PbLa2S4 (I-42d), K on Pb's site / the study of a defect in HSE06 (with r2SCAN's lattice and size correction) / donor level below the CBM (HSE06): 2.04 eV / defect acceptor ionization energy E_A − E_V calculated with HSE06: 0.75 eV / deepest defect energy level above the VBM or below the CBM, whichever is closer (DFT-HSE06): 0.75 eV